Calculated properties

When a surface O atom (bonded to Si; accepting an H bond from N, accepting an H bond from O; 0.4 Å below the adsorbate-free surface's top heavy atom) beside reacted Al(NMe2)3 (turned into C6H20AlN3 (with H2 from the slab, on O)) on amorphous SiO2 with 4.1 OH groups/nm² (coverage 0.69 per nm²) is calculated with PBEsol ΔSCF on r²SCAN+rVV10 geometries (remark: its lab check passed, but had no case like this; one small patch, and a learned potential made the glass; the surface is metastable, as it has a lower form; other products may be lower), the O 1s BE (vs. E_vac of the adsorbate-free surface, one-point calibration to experiment) is 535.78 eV and the EB(O 1s) − EB(substrate O 1s) is -2.38 eV.